crystal; symmetry; case; functional; remark; result
SiC; P63mc; interstitial He at the quadruple Shockley stacking fault (4,4) on (0001), 4H polytype, Zhdanov numbers counted towards the Si face, charge 0; r2SCAN (VASP); not checked against measurements; guest–fault segregation energy, lowest site near the fault centre, negative if bound -0.004 eV
single N_Sc defect 2.6 Å beneath the Sc-terminated ScSi(010) surface; -; axis convention c < a < b, N does not stay on the substitutional site; RPBE on rescaled rev-vdW-DF2 geometries; "the same calculation in rev-vdW-DF2 missed its lab check on pure metals; reference state: run without spin, though it may be magnetic; reference state: metastable, as the impurity lies lower away from the site"; energy change on moving the impurity to this site from an equivalent site 4.8 Å below the surface -0.27 eV
Pd in place of one Si atom in the top plane of the Co/Si-terminated CoSi(100) surface; -; -; RPBE on rescaled rev-vdW-DF2 geometries; the same calculation in rev-vdW-DF2 missed its lab check on pure metals; energy change on moving the impurity to this site from an equivalent site 4.4 Å below the surface -0.79 eV
Au; Fm-3m; S on Au's site at the intrinsic stacking fault on (111); PBEsol on rescaled r2SCAN geometries (VASP); "not checked against measurements; a lower structure may be missing"; E_seg at the site nearest the fault plane, negative for binding -0.047 eV
In in place of one Ta atom 0.6 Å below the N-terminated ε-TaN(10-11) surface; -; In relaxes off the site; rev-vdW-DF2; "this method missed its lab check on pure metals; reference state: metastable, as a structure with a displaced host atom lies lower"; energy change on moving the impurity to this site from an equivalent site 3.7 Å below the surface -4.00 eV
AlN (aluminum nitride); #216; Te_N at the (111) intrinsic stacking fault, q = +1; HSE06 on r2SCAN geometries (VASP); "not checked against measurements; uncertain by about 0.02 eV from the potential step across the fault"; "dopant segregation energy at the site closest to the fault plane, taken from the side of the polar fault with the lower dopant energy, negative values meaning segregation is favored 0.621 eV; dopant segregation energy at the most favorable site near the fault, taken from the side of the polar fault with the lower dopant energy, negative values meaning segregation is favored -0.246 eV"
Hf (hafnium); #194; substitutional Cr solute on the Hf site at the (0001) deformation fault (I2); RPBE on r2SCAN geometries; not checked against measurements; "E_seg at the site nearest the fault plane, negative for binding -0.038 eV; minimum segregation energy among sites near the fault, negative if attractive -0.097 eV"
Rh (rhodium); #225; Co_Rh at the (111) CTB; PBEsol on r2SCAN geometries; not checked against measurements; E_seg at the near-fault site favoured by r2SCAN but not by this method, negative for binding -0.034 eV
substitutional Pd at a top-layer Ni site of the Ni-terminated δ-Ni₂Si(100) surface; -; unit cell with b < a < c; r2SCAN+rVV10 on rescaled rev-vdW-DF2 geometries; the same calculation in rev-vdW-DF2 missed its lab check on pure metals; energy change on moving the impurity to this site from an equivalent site 4.4 Å below the surface -0.56 eV
Os; P63/mmc; Au on Os's site at the I2 stacking fault on (0001); r²SCAN; "not checked against measurements; the reference site may not be converged"; E_seg at the site nearest the fault plane, negative for binding -0.811 eV
single S_Al defect 2.9 Å beneath the Al-terminated NiAl(100) surface; -; -; RPBE on rescaled rev-vdW-DF2 geometries; "the same calculation in rev-vdW-DF2 missed its lab check on pure metals; run without spin, though it may be magnetic"; energy change on moving the impurity to this site from an equivalent site 5.7 Å below the surface -0.59 eV
Ge (germanium); #227; Co interstitial at the (111) coherent twin boundary, q = +1; HSE06 on r2SCAN geometries; not checked against measurements; ΔE_seg, most favourable site in the fault, negative values favouring segregation 0.167 eV
CdSe (cadmium selenide); #186; substitutional S solute on the Se site at the (0001) deformation fault (I2), q = 0; r2SCAN (VASP); not checked against measurements; "E_seg at the site nearest the fault plane, negative for binding 0.006 eV; minimum segregation energy among sites near the fault, negative if attractive 0.001 eV"